First-principles data

C solute at the (11$\bar{2}$1)[1$\bar{1}$00] STGB in hcp Ru, 1.19 solute atoms per nm² by DFT (r2SCAN) (remark: this method missed its lab check) -> minimum segregation energy over all sites, relative to the most stable bulk Ru site (negative if bound) -0.34 eV
β-Si$_{3}$N$_{4}$, Bi$_{Si}$ defect, net spin 1 μB at charge 0 and 0 μB at charge -1, in a metastable form at charge 0 by HISS (remark: it has rearranged away from the named sites; one charge is never the lowest (negative U); such values missed their lab check) -> reorganisation energy λ for q = 0, starting at the q = -1 equilibrium geometry 0.99 eV, electron–phonon coupling strength (Huang–Rhys factor) in charge state 0, from the geometry of charge state -1 13, effective vibrational energy ħΩ of the charge 0 state along the 0/-1 configuration coordinate 69 meV, reorganisation energy λ for q = -1, starting at the q = 0 equilibrium geometry 1.04 eV, electron–phonon coupling strength (Huang–Rhys factor) in charge state -1, from the geometry of charge state 0 12, effective vibrational energy ħΩ of the charge -1 state along the 0/-1 configuration coordinate 77 meV
amorphous SiO2 with 4.1 OH per nm², etch step (*O)2SiF2 + Cl2(g) → (*O)SiClF2 + *OCl (Cl2 breaking the Si-O back bond; once the site has reacted with 1 HF), at the Si that starts bonded to F at 1.57, F at 1.58, O at 1.61 and O at 1.61 Å, whose 1.61 Å bond breaks, 1.45 nm² cell by rev-vdW-DF2//r2SCAN+rVV10 (remark: not checked against measurements; one patch of a glass that a learned potential made; one site of one small amorphous model; the surface is metastable, as it has a lower form) -> E$_{ads}$ of the reactant (negative if bound) -0.34 eV, reaction energy from separated reactants to product 0.91 eV, E(product) − E(separated reactants) at the best site found 0.71 eV
Gd-doped wurtzite GaN with Gd on 33.3% of cation sites, stress-free, one quasi-random Ga32Gd16N48 cell by DFT (PBEsol) (remark: not checked against measurements) -> v$_{L}$ along c at constant D 5.72 km s⁻¹
amorphous InGaZnO$_{4}$ bearing 6.9 OH groups per square nanometer, Cl atom (bonded to Zn of the surface; accepting an H bond from O) of reacted GaCl3 (split into Cl2Ga (on O) and Cl (on Zn)), coverage 0.86 per nm² by HSE06 ΔSCF on r2SCAN+rVV10 geometries (remark: its lab check passed, but had no case like this; one small patch, and a learned potential made the glass; the surface is metastable, as it has a lower form; other products may be lower) -> Cl 2p3/2 core-level binding energy (CLBE, from the surface's pre-adsorption vacuum level, aligned to one measured peak) 203.11 eV
amorphous In-Ga-Zn-O (In:Ga:Zn = 1:2:1), nearest metal to an H on metal at interstitial H (charge -1) by r2SCAN ΔSCF (remark: not checked against measurements; a learned potential made the glass; without the cell's charged background, about 0.2 eV higher per unit of positive charge; most sites include a lasting rearrangement of the glass; most sites probably have a lower form) -> Ga 2p core-level shift (CLS) averaged over 5 Ga sites and referenced to the mean Ga binding energy in the defect-free film -0.39 eV, Ga 2p CLS (min. of 5 Ga sites, site BE minus average Ga BE in the defect-free film) -0.61 eV, Ga 2p core-level shift (CLS) from the mean Ga 2p BE of the defect-free film, maximum across the 5 sites that are Ga 0.14 eV, Zn 2p core-level shift (CLS) averaged over 8 Zn sites and referenced to the mean Zn binding energy in the defect-free film -0.04 eV, Zn 2p CLS (min. of 8 Zn sites, site BE minus average Zn BE in the defect-free film) -0.47 eV, Zn 2p core-level shift (CLS) from the mean Zn 2p BE of the defect-free film, maximum across the 8 sites that are Zn 0.28 eV
surface decomposition of SiCl$_{3}$* to SiCl$_{2}$* + Cl* on the Si termination of Mo$_{5}$Si$_{3}$(110) by rev-vdW-DF2 -> length of the breaking Si-Cl bond in the transition state 2.43 angstrom, TS imaginary mode frequency with a frozen slab (absolute value) 12 cm^-1, net atomic Bader charges summed over the adsorbate in the transition state -0.55 e, zero-point energy correction to the forward activation energy -0.02 eV
hydroxyl-covered monoclinic HfO$_{2}$($\bar{1}$11) with OH densities of 2.3 nm⁻² (terminal) and 2.3 nm⁻² (bridging), surface Hf atom (bonded to 6 O and H, and to C of the adsorbate; 1.8 Å below the adsorbate-free surface's top heavy atom) beside the adsorbed product of the step O-H* + Hf(MeCp)2Me(OMe) → O-Hf(MeCp)Me(OMe)* + MeCpH, coverage 0.76 per nm² by r2SCAN ΔSCF on r2SCAN+rVV10 geometries (remark: its lab check passed, but had no case like this; the product may have lower forms; less sure for a transition metal in a compound) -> hafnium 4f7/2 core-electron binding energy shift (ΔCEBE) from the same level in the substrate 0.14 eV, initial-state contribution to the Hf 4f7/2 core-level shift relative to the substrate peak 0.13 eV, final-state contribution to the Hf 4f7/2 core-level shift relative to the substrate peak 0.01 eV
HfSiO$_{4}$ (I4$_{1}$/amd), v$_{O}$ defect, charge +1, spin 1/2, about Cs symmetry, nucleus: O with 1 Si at 1.66 Å and 2 Hf at 2.14 to 2.26 Å, 3.88 Å from the atom with the most spin by PBEsol on HSE06 geometries (remark: this charge is never the stable one) -> ¹⁷O A$_{iso}$ -7.24 MHz, ¹⁷O dipolar hyperfine coupling T (A∥ = a$_{iso}$ + 2T) -1.50 MHz, Voronoi spin population of the atom 0.032 electrons
aqueous cleavage of the Si-O bond of SiF-O at a corner of the cage Si4O6, whose other corners bear H (a cluster model of SiO2) by HF, 3 further explicit waters, etchant at 1 mol/L, associative path by PBE0-D3(BJ)/SMD//B3LYP-D4 (remark: this method missed its lab check; the change with temperature is unreliable) -> log10(k$_{Eyring}$/s⁻¹) per bond at 80 °C with 1 mol/L etchant 5.6
diamond cubic Si, Sb$_{Si}$–Se$_{Si}$ pair, net spin 0 μB at charge +1 and 1 μB at charge 0 by hybrid DFT (HSE06) (remark: it has rearranged away from the named sites; such energies were too low in their lab check) -> vertical transition energy for radiative electron capture, initial charge state +1 0.07 eV, vertical photoionization energy for electron emission from charge state 0 0.15 eV, classical (Franck-Condon) emission energy for radiative hole capture at charge 0 0.99 eV, vertical photoionization energy for hole emission from charge state +1 1.07 eV
V_O in W(110)/a-Al$_{2}$O$_{3}$/W(110), 1.3 Å from the electrode's outer plane at interface 2, at a site bonded to 1 Al + 3 W, 8.8×10¹³ per cm² by DFT (r2SCAN) (remark: one site in one model; not checked against measurements) -> defect formation energy, E$_{F}$ set by the metal electrode, μ from the total energy of the O$_{2}$ molecule 4.41 eV, gettering energy of this site's O into interior interstitial sites of the electrode (negative = favorable) 4.72 eV, ΔE for O transfer from this site to the nearest interface (negative = exothermic) 0.07 eV
wurtzite AlN, Cl$_{N}$ defect, in its lowest form at each charge by DD-r2SCAN (remark: not checked against measurements) -> lowest principal elastic dipole moment at charge +1 and E$_{F}$ = E$_{v}$ (positive sign: defect expands the lattice) 14.1 eV, elastic dipole tensor, middle principal component, q = +1, E$_{F}$ at VBM, positive if the defect expands the lattice 16.3 eV, most positive principal value of the elastic dipole tensor for charge state +1, Fermi level pinned at the VBM (positive for an expansive defect) 24.9 eV
ZnO (P63mc) with Sb on 6.25% of the Zn sites (2.6×10²¹ cm⁻³), periodic array of neutral dopants, at the undoped r2SCAN lattice, site symmetry 1 by DFT (r2SCAN) (remark: the same calculation in HSE06 missed its lab check; another form is close in energy, and other methods may prefer it) -> relative change in optical effective mass due to spin-orbit coupling for the undoped host with rigid bands at the same electron density 0.0 %
YAG (Y$_{3}$Al$_{5}$O$_{12}$) (Ia$\bar{3}$d), Mo$_{i}$ defect by r2SCAN with HSE06 band edges (remark: a lower state may be missing; a further charge may be stable; the carriers may be the host's own; a charge may not be stable) -> most positive stable charge state 6 e
loss of SiH from adsorbed cyclo[CH(SiH)CHCHCHCH] to give Cp(ads) and SiH(ads) on C49-TiSi$_{2}$(021) terminated by silicon (cell setting a < c < b) by harmonic transition-state theory on r2SCAN+rVV10//rev-vdW-DF2 (remark: the same calculation in rev-vdW-DF2 missed its lab check on barriers) -> log10(k$_{1}$/s⁻¹), forward step, T = 200 °C 7.0, log10(k$_{1}$/s⁻¹), forward step, T = 300 °C 8.3, log10(k$_{1}$/s⁻¹), forward step, T = 400 °C 9.2, log10 of the backward rate constant in site⁻¹ s⁻¹ at 300 °C and unit coverages 8.0
Al$_{2}$O$_{3}$ on In$_{3}$GaZn$_{2}$O$_{8}$ (both amorphous), O atom (bonded to 1 Ga at 1.81 Å, 1 Zn at 1.87 Å and 1 In at 2.15 Å; 4.9 Å from the defect's centre; 1.8 Å into the amorphous In3GaZn2O8 from the interface) at an O vacancy (charge 0; 0.1 Å into the amorphous In3GaZn2O8 from the interface) in a stack by PBEsol ΔSCF on HSE06 geometries (remark: atoms' shifts narrowly missed their lab check; one small model of the interface; not converged with the cell's size) -> O 1s chemical shift from the average binding energy in the bulk-like region of the amorphous In$_{3}$GaZn$_{2}$O$_{8}$ in the absence of the defect -0.65 eV, O 1s initial-state shift with respect to the average binding energy in the interior of the amorphous In$_{3}$GaZn$_{2}$O$_{8}$ without the defect -1.00 eV, O 1s final-state shift, referenced to the mean peak position in the interior of the pristine amorphous In$_{3}$GaZn$_{2}$O$_{8}$ 0.35 eV
the gas-phase oxidative addition Ru(CH2CHCHCH2)(CO)2 + HCl → RuH(CH2CHCHCH2)Cl(CO)2 by PW6B95-D3(BJ)//ωB97X-D3(BJ) (remark: the same calculation in ωB97M-V missed its lab check on transition metals' reaction enthalpies; a species has a lower, rearranged form; the path may end in a higher isomer of the product) -> ΔH$_{r}$(T = 298 K) -92.3 kJ mol⁻¹
Si-site-doped SiGe (F-43m) with 7.3×10²⁰ Sb atoms per cm³ (3.12% of that sublattice), ordered alloy, periodic array of neutral dopants, at the undoped r2SCAN lattice, no spin-orbit coupling by DFT (r2SCAN) (remark: not checked against measurements) -> electron Fermi energy referenced to the conduction band edge 0.227 eV
the reaction Al(N(CH3)2)2* → Al(N(CH3)2)* + N(CH3)2* on Al/Rh-terminated RhAl(110) by RPBE//rev-vdW-DF2 (remark: this method puts whole depositions too far uphill) -> ΔE$_{rxn}$ (species adsorbed separately) 0.20 eV
a regular Zn-O bond near the interface of amorphous SiO2 on amorphous InGaZnO4, 0.6 Å into the amorphous SiO2 from interface 1, total charge 0, reaction: Zn-O + H2O → Zn-OH + H-O by r2SCAN+rVV10 (remark: one path at one site in one model; the bonds that change differ from those named; not checked against measurements) -> E$_{a}$,fwd 1.93 eV, activation energy of the reverse reaction 0.27 eV, energy of reaction (final minus initial state) 1.66 eV
Si4O5N2 on Si(001), Si dangling bond (backed by three Si, a centre of the Pb family) near the interface, 0.9 Å into the Si from interface 1, total charge 0, reaction: Si• + H2 → Si-H + H by LC-ωPBE + transition-state theory with a kT/h prefactor (remark: one path at one site in one model; the released atom ends up bonded, not free; the same calculation in HSE06 missed its lab check) -> log10 of the ZPE-corrected reverse rate constant in s⁻¹ at 125 °C 7.2, log10 of the ZPE-corrected reverse rate constant in s⁻¹ at 400 °C 9.8
intragranular diffusion of O in bulk Cu by DFT (PBEsol) (remark: the same calculation in r2SCAN missed its lab check) -> migration barrier of the interstitial O 0.57 eV
the gas-phase reaction ZnHF → ZnH + F by ωB97M(2)//PBE0-D3(BJ) -> enthalpy of bond dissociation at 298 K 536.2 kJ mol⁻¹
bilayer of α-In2Se3 (fourfold side down) on α-In2Se3 (fourfold side up) midway between AcBbA BcCaB and AcBbA CaAbC stacking, sites lettered from the bottom, anions in capitals by rev-vdW-DF2 (remark: not checked against measurements; a layer's own planes slip at some shifts, so it may keep its form only by symmetry; sensitive to the choice of valence shells) -> stacking energy relative to AcBbA BcCaB 20.43 meV per unit cell, perpendicular distance between facing atomic planes of neighbouring layers 3.172 angstrom
the gas-phase dissociative electron attachment e⁻ + TaF2(OH) → TaF(OH) + F⁻ by CCSD(T)//ωB97X-D3(BJ) (remark: not checked against measurements; a ground state's spin is unsure) -> thermodynamic energy threshold E$_{thr}$ at 0 K 3.32 eV
Al(CH$_{3}$)Br(a) → AlBr(a) + CH$_{3}$(a) on the tungsten (110) surface by harmonic transition-state theory on r2SCAN+rVV10//rev-vdW-DF2 (remark: the same calculation in rev-vdW-DF2 missed its lab check on barriers; the barrier may be far too high, as the path may not begin at the reactant's lowest pose; no saddle, as the path falls straight to the products) -> log10 of the backward rate constant in site⁻¹ s⁻¹ at 300 °C and unit coverages 7.6
amorphous In-Ga-Zn-O (In:Ga:Zn = 2:3:1), In atom (neighbours O at 2.16, 2.17, 2.20, 2.24, 2.37 and 2.46 Å; nearest metal In at 3.08 Å; 5.22 Å from the defect) at an O vacancy (charge +1; the missing O was bonded to 2 In and 2 Ga; nearest metals Ga at 1.9 Å, In at 2.0 Å, In at 2.6 Å, Ga at 2.7 Å and Zn at 3.0 Å) by LAK on r2SCAN geometries (remark: a learned potential made the glass; this form is never the stable one in HSE06) -> s-orbital spin population in the atom's PAW sphere 0.001 electrons, on-site p spin magnetisation within the PAW radius 0.000 electrons, atomic d spin population ρ$_{d}$ within the PAW radius 0.000 electrons
the gas-phase oxidative addition Ir(acac)(CO)2 + CH4 → IrH(acac)(CH3)(CO)2, acac: acetylacetonate by ωB97X-D3(BJ) (remark: a species has a lower, rearranged form) -> d(C–H) of the broken bond in the product 2.55 angstrom, C–H Mayer bond order in the product (broken bond) 0.04, newly formed Ir–C bond distance in the product 2.10 angstrom, Mayer bond order of the new Ir-C bond in the product 0.89, newly formed Ir–H bond distance in the product 1.57 angstrom, Mayer bond order of the new Ir-H bond in the product 0.88
single Hf atom on unsupported 1H-phase WS$_{2}$ monolayer with one substitutional O at an upper-face S site by HSE06+rVV10 on r2SCAN+rVV10 geometries (remark: the same calculation in r2SCAN+rVV10 missed its lab check) -> transition-state energy for penetration relative to the free atom -0.46 eV, energy at the top of the pass-through path measured from the adatom state on the pristine monolayer 1.53 eV
TS of the Ir(CO)$_{4}$ + H$_{2}$ abstraction channel in the gas-phase reaction of H atoms with IrH(CO)$_{4}$, doublet path by ωB97X-D3(BJ) -> interatomic distance R(Ir-H) of the cleaving bond 1.64 angstrom, bond order (Mayer) of the Ir–H bond undergoing cleavage 0.69, H–H distance of the bond being formed 1.57 angstrom, Mayer BO (H-H, forming) 0.04
Mo(110) (clean surface), N atom (bonded to 2 C and Sn; one of 2 alike) of intact adsorbed Sn(NMe2)4, coverage 0.89 per nm² by r2SCAN on r2SCAN+rVV10 geometries (remark: at best metastable, as a reacted form is lower) -> initial-state Bader charge of N (no core hole) -1.28 e, final-state Bader charge of N, including the core-hole charge -1.20 e, gain in QTAIM electron population of the adsorbate due to the core hole (exaggerates the charge transfer) 0.66